With r²SCAN, we obtain for hexagonal Pt (P63/mmc, No. 194) a cell length a of 2.756 angstrom, a c of 9.333 angstrom, a density ρ of 21.11 g/cm3, an average nearest-neighbor distance of 2.756 angstrom and a minimum nearest-neighbour distance of 2.756 angstrom. In the lab, Pt (native platinum, Fm-3m) shows a density of 21.45 g/cm³.
With PBEsol, we obtain for a (100) surface slab of Ca2AgIn (about 10 Å thick ({110} on the underlying cubic axes)) a cell length a of 3.729 angstrom, a cell parameter along the b axis of 10.54 angstrom, an average nearest-neighbor distance of 3.125 angstrom and a separation of the outermost nuclei along the surface normal of 8.354 angstrom.
Calculations on trigonal Ba3Rh2BiO9 (P-3m1, No. 164) with r²SCAN yield a cell length a of 5.854 angstrom and a c of 7.207 angstrom.
Calculations on monoclinic Au3Sn2Bi (P21/m, No. 11) with r²SCAN yield a cell length a of 7.374 angstrom, a cell parameter along the b axis of 4.205 angstrom, a c of 9.593 angstrom, a density ρ of 12.00 g/cm3, an average nearest-neighbor distance of 2.829 angstrom and a lattice parameter β (conventional cell) of 105.2 degrees.
With r²SCAN, we obtain for a palladium-for-rhodium substitution (Pd_Rh) (8-fold site) in rhombohedral ScRh4Ga3 (R-3m, No. 166) (1 in 16) a cell length a of 4.326 angstrom, a c of 21.05 angstrom, a mean distance between the dopant and its 8 nearest neighbours of 2.656 angstrom and a ΔV/V (per-atom volumes) of 0.446 %.
Calculations on tetragonal Ba4Se3Te (I4/mmm, No. 139) with HSE06 yield a cell length a of 6.749 angstrom, a c of 13.45 angstrom, a density ρ of 4.953 g/cm3, an average nearest-neighbor distance of 3.322 angstrom and a mean separation ⟨d⟩ between barium and its 6 closest neighbors of 3.371 angstrom.
With r²SCAN, we obtain for hexagonal La3Y2Sn3 (P63/mcm, No. 193) a cell length a of 9.311 angstrom and a c of 6.832 angstrom.
With r²SCAN, we obtain for Ag substituting for Te (4-fold site) in Ga2Te5 (I4/m) (1 in 20) a cell length a of 8.104 angstrom, a c of 6.917 angstrom, a mean distance between the dopant and its 4 nearest neighbours of 2.880 angstrom and a ΔV/V (per-atom volumes) of -1.182 %.